Computed values

HSE06 on r2SCAN geometries gives a Ga atom (bonded to 4 O at 1.82 to 1.87 Å) in amorphous InGaZnO_x (In/Ga/Zn molar ratio 1/4/1) (melt-quench model no. 6, without defects) (remark: such values missed their lab check; a learned potential made the glass) a quadrupole coupling C_Q of ⁷¹Ga of 16.5 MHz.